We ran r2SCAN-D4//ωB97X-D3(BJ) on H + HfF4 → HF + HfF3 (abstraction, gas phase) (remark: the same calculation in ωB97M-V missed its lab check on transition metals' reaction enthalpies; strong spin-orbit coupling is left out) and found that its ΔH of reaction at 298 K is 100.9 kJ mol⁻¹.
When the gas-phase reaction BiH2(NMe2) → BiH3 + MeN=CH2 is calculated with ωB97M-V//PBE0-D3(BJ) (remark: not checked against measurements), the enthalpy change of the reaction at 298 K is 62.8 kJ mol⁻¹, the Gibbs free energy change of the reaction at 298 K and 1 bar is 19 kJ mol⁻¹, the Gibbs free energy change of the reaction at 500 K and 1 bar is -11 kJ mol⁻¹ and the Gibbs free energy change of the reaction at 700 K and 1 bar is -40 kJ mol⁻¹.